Simulation summary

Q: What does ωB97M-V//PBE0-D3(BJ) give for the gas-phase reaction Cu(nacnac)(CNMe) → Cu(nacnac) + CNMe (CNMe: methyl isocyanide, nacnac: N,N'-dimethyl-2,4-pentanediiminato) (remark: this method missed its lab check)?
A: The bond dissociation energy at 298 K (as an enthalpy) is 129.5 kJ/mol, the ΔG_rxn at 298 K and 1 bar is 90 kJ/mol, the ΔG_rxn at 500 K and 1 bar is 60 kJ/mol and the ΔG_rxn at 700 K and 1 bar is 30 kJ/mol.

Q: What does CCSD(T)//PBE0-D3(BJ) give for the gas-phase reaction CoCp(C2H4)2 → Co(C2H4)2 + Cp (remark: not checked against measurements; a large T1 diagnostic; the program warned about an electronic state)?
A: The bond dissociation energy at 298 K (as an enthalpy) is 345.7 kJ/mol.

Q: What does ωB97M-V//PBE0-D3(BJ) give for the gas-phase reaction Ge(NHtBu)4 → Ge(NHtBu)3 + NHtBu (remark: not checked against measurements)?
A: The bond dissociation energy at 298 K (as an enthalpy) is 321.0 kJ/mol, the ΔG_rxn at 298 K and 1 bar is 259 kJ/mol, the ΔG_rxn at 500 K and 1 bar is 215 kJ/mol and the ΔG_rxn at 700 K and 1 bar is 171 kJ/mol.

Q: What does CCSD(T)//PBE0-D3(BJ) give for the gas-phase reaction RuCp(allyl)(CO) → Ru(allyl)(CO) + Cp (remark: not checked against measurements)?
A: The bond dissociation energy at 298 K (as an enthalpy) is 456.8 kJ/mol.

Task: estimate the PBE0-D3(BJ) result for the gas-phase reaction Ir(hfac)(CO)2 → Ir(hfac)(CO) + CO (hfac: hexafluoroacetylacetonato) (remark: not checked against measurements).
Answer: bond dissociation energy at 298 K (as an enthalpy) 302.7 kJ/mol and ΔS(298 K, 1 bar) for the reaction 164 J/(mol K)

Q: What does ωB97M(2)//PBE0-D3(BJ) give for the gas-phase reaction GeCl3(OSiH3) → GeCl3 + OSiH3 (remark: not checked against measurements)?
A: The bond dissociation energy at 298 K (as an enthalpy) is 433.2 kJ/mol.

Task: estimate the r2SCAN-D4//PBE0-D3(BJ) result for the gas-phase reaction MoCl5(SMe) → MoCl5 + SMe (remark: not checked against measurements; the program warned about an electronic state).
Answer: bond dissociation energy at 298 K (as an enthalpy) 103.1 kJ/mol

Task: estimate the ωB97M(2)//PBE0-D3(BJ) result for the gas-phase reaction NiCl2(cod) → NiCl(cod) + Cl (cod: 1,5-cyclooctadiene) (remark: far from the other functionals; a ground state's spin is unsure).
Answer: bond dissociation energy at 298 K (as an enthalpy) 197.9 kJ/mol